First-principles data

At the HSE06@PBE level, Ge2SiN4 (I-42d, No. 122) (ε_[100] = +1.5%, uniaxial) shows a calculated smallest direct gap of 3.810 eV.

According to DFT (PBEsol), NbTaCSi (P4/mmm, No. 123) has a mean density of states in a window of roughly ±0.2 eV centred on E_F of 0.515 states/eV per atom and an average electron speed at the Fermi level of 5.967 10⁵ m/s.